{"formula": "monoclinic ordered Mn₂Ga₀.₅Al₂.₅", "sg": "C2/m, monoclinic", "case": "(100) surface plane, 5.9 Å thick film", "xc": "MACE-MPA-0 (machine-learned potential)", "E_surf [J m⁻²]": 1.71}
{"formula": "tetragonal MgSc₂Ni intermetallic", "sg": "P4/mmm, tetragonal", "case": "(110) surface plane, 6.8 Å thick film", "xc": "DFT-LDA", "remark": "doubtful: it includes the strain energy of another functional's geometry", "E_surf [J m⁻²]": 1.30}
{"formula": "cubic CaZnSn intermetallic", "sg": "F4̄3m, cubic", "case": "(110) surface plane, 4.7 Å thick film", "xc": "HSE", "remark": "doubtful: it includes the strain energy of another functional's geometry", "E_surf [J m⁻²]": 0.77}
{"formula": "Sr3Bi2", "sg": "P-3m1", "case": "(11-20) surface, 8.4 Å film", "xc": "PET-OMAD-S (machine-learned potential)", "E_surf [J m⁻²]": 0.46}